Computed values

According to B1WC, In6PAs5 [C222] has a theoretical energy band gap of 0.39 eV.
According to HSE, YHf2TaO8 [I-4m2] has a theoretical energy band gap of 4.72 eV.
According to r²SCAN, BaSr3Sb2O [I4mm] has a theoretical energy band gap of 1.15 eV.
According to HSE, Sr2LuSbO6 [C2/m] has a theoretical energy band gap of 5.48 eV.
According to HSE, SnPbGe2 [Pmc21] (ε_biax = +0.8% in the (001) plane) has a theoretical energy band gap of 0.00 eV.
At the HSE12s level, V3Ru [Pm-3n] shows a theoretical energy band gap of 0.00 eV.
Experimentally, CdS (hexagonal (greenockite)) has a band gap of 2.42 eV (direct). According to WC, CdS [P42/mnm] has a theoretical energy band gap of 1.13 eV.
At the HSE level, Co4HfTiSi4 [Cmmm] shows a theoretical energy band gap of 0.00 eV.